Simulation summary

| Crystal | Space group | Case | Method | Result |
|---|---|---|---|---|
| Cu2ZnSnS4 | I-42m | temperature: 600, doping: 20 | scattering in proportion to the density of states in r2SCAN with spin-orbit coupling | S (n-type, 10²⁰ cm⁻³, 600 K, τ ∝ 1/DOS) 22 uV/K; Seebeck coefficient α at 600 K for 10²⁰ cm⁻³ hole doping with relaxation time τ ∝ 1/DOS 171 uV/K |
| Tc$_3$ScC | No. 221 | wavelength: 633, thickness: 10 | GGA-PBEsol | ⟨σ$_{abs}$⟩/V over the 400–700 nm band for a small sphere in H₂O 8.1 μm² per μm³; ⟨σ$_{abs}$⟩/V over the 700–1350 nm band for a small sphere in H₂O 7.1 μm² per μm³; imaginary part of the interband dielectric function averaged over 800–2500 nm 27.0 |